Within SCAN+rVV10, tetragonal Ti$_2$MnIr$_2$CuGa$_2$ (P$\bar{4}$m2) is found to have an electronic density of states near the Fermi level (within about 0.4 eV) of 0.332 states/eV per atom. the monoclinic Zn$_3$SSe$_2$ (010) surface (Cc) (11.8 Å film) was studied in HSE06 hybrid DFT, where its theoretical band gap equals 2.90 eV.